Computed values

Compound; Space group; Case; experiment; Theory; Remark; Result
Lu2Ni2Ga; Immm; -; -; SevenNet-l3i5 (machine-learned potential); -; lowest optical phonon at the zone centre (negative if imaginary) 89.37 cm⁻¹
Si; C2/m; +2% uniaxial strain along [100], other dimensions held; unstrained Si (phase not stated): smallest direct gap 3.4 eV (4 K); GGA-PBEsol; -; theoretical smallest direct gap 0.498 eV
MgPSe2Br; C2/m; -; -; GGA-PBEsol; without LO-TO splitting; top optical phonon 365 cm⁻¹
NbTi3Si4; Pm; -; -; r²SCAN; -; volume 14.9 Å³ per atom
ScBi3Se4Te2; Cm; -; -; r²SCAN; -; theoretical band gap 0.94 eV
CdZn4Te5; R3m; -; -; SevenNet-l3i5 (machine-learned potential); -; "elastic constant C44 14.74 GPa; Poisson's ratio (Hill average) 0.318; longitudinal speed of sound in a polycrystal 3.442 km/s; transverse speed of sound in a polycrystal 1.777 km/s; elastic Debye temperature 188.7 K"
CaPdBi; F-43m; -; -; PET-OMAD-S (machine-learned potential); -; "shear modulus (Hill average) 27.10 GPa; Young's modulus (Hill average) 70.49 GPa; elastic constant C11 105.1 GPa; elastic constant C12 35.74 GPa; elastic constant C44 22.96 GPa; Poisson's ratio (Hill average) 0.300"
Ca2ZnO3; P21/m; -; -; HSE; -; energy of formation -2.42 eV per atom
RbMg4Sb3; P4/mmm; at 2 GPa; -; HSE; -; "lattice constant a 4.626 Å; lattice constant c 10.89 Å; density 3.905 g/cm³; mean distance to the nearest neighbour 2.943 Å; shortest distance from Sb to its first shell of neighbours 2.790 Å; longest distance from Sb to its first shell of neighbours 2.935 Å"
ordered Hg0.8Zn0.2S0.6Se0.4; R3m; -; -; PET-OMAD-S (machine-learned potential); without LO-TO splitting; top optical phonon 308 cm⁻¹
Si4C3Ge; I-42m; +1.6% uniaxial strain along [001]; -; HSE; -; theoretical smallest direct gap 0.900 eV
TaPd2Ni; P4/mmm; -2.4% biaxial strain in the (001) plane; -; vdW-DF2; -; volume 15.5 Å³ per atom
SrMg2As2O8; R-3; -; -; DSH; -; theoretical band gap 7.66 eV
ordered Mg0.75Zn0.25S; R-3m; -; -; r2SCAN+D4; -; "lowest optical phonon at the zone centre (negative if imaginary) 82.92 cm⁻¹; mean electronic relative permittivity 5.566; long-wavelength refractive index (mean over directions) 2.359; birefringence (extraordinary less ordinary index) -0.032"
GaAl2B2N5; Cm; +1.8% shear strain between [001] and [010]; -; GGA-PBEsol; -; lowest optical phonon at the zone centre (negative if imaginary) 173.6 cm⁻¹
Ag4TiTe3S; Cm; -; -; r²SCAN; -; "highest zone-centre vibration of the computed cell 370.6 cm⁻¹; energy of mixing from Ag4TiTe4 and Ag4TiS4 in the I-42m structure 5.750 meV/atom"